Computed values

We ran DFT (PBEsol) on Al3Ga2O8 (C2/m) (+2% biaxial strain in the (010) plane) and found that its lowest optical phonon at the zone centre (negative if imaginary) is 156.4 cm⁻¹.
We ran DFT (PBEsol) on CaTaNbO6 (Cm) and found that its mean electron effective mass is 1.42 m_e.
When dicobalt silicide (Fm-3m) (+2% biaxial strain in the (001) plane) is calculated with HSE06 hybrid DFT, the calculated band gap is 0.00 eV. In experiments on unstrained Co2Si (Pnma), the band gap is 0 eV (metallic, no gap).
When ScGaCu2O4 (P-3m1) (1 + 1 superlattice) is calculated with MS0, the formation energy is -1.96 eV/atom.